DFT results

Calculations on SrPtGa3 (I4mm) with DFT (r2SCAN) yield a mean Bader atomic volume of strontium of 18.5 Å^3, a mean Bader atomic volume of platinum of 27.2 Å^3 and a mean Bader atomic volume of gallium of 18.8 Å^3.

With r²SCAN+rVV10, we obtain for Ba4AuTe3 (Pmmm) a mean Bader atomic volume of barium of 30.0 Å^3, a mean Bader atomic volume of gold of 48.8 Å^3 and a mean Bader atomic volume of tellurium of 55.1 Å^3.

With r²SCAN+rVV10, we obtain for SrMgCdBr6 (P-31c) a mean Bader atomic volume of strontium of 19.9 Å^3, a mean Bader atomic volume of magnesium of 5.9 Å^3, a mean Bader atomic volume of cadmium of 16.8 Å^3 and a mean Bader atomic volume of bromine of 38.5 Å^3.

With DFT (r2SCAN), we obtain for orthorhombic LaAlO3 (No. 63) a mean Bader atomic volume of lanthanum of 18.6 Å^3, a mean Bader atomic volume of aluminum of 3.6 Å^3 and a mean Bader atomic volume of oxygen of 17.1 Å^3.